- Sc4Zr [I4/m]: DFT-HSE06 DOS within ~0.2 eV of EF 1.000 states/eV per atom
- Y₂IrNi(010) slab [P2₁/m, #11], 8.1 Å thick film: DFT-PBEsol DOS within ~0.2 eV of EF 0.658 states/eV per atom
- FeRhSe₂ [P-4m2, #115], two-dimensional structure, N = 3 layers: rVV10 DOS within ~0.2 eV of EF 0.505 states/eV per atom
- Ca₄IrCu(001) slab [C2/c, #15], 5.3 Å thick film: DFT-r2SCAN (remark: doubtful) DOS within ~0.2 eV of EF 0.610 states/eV per atom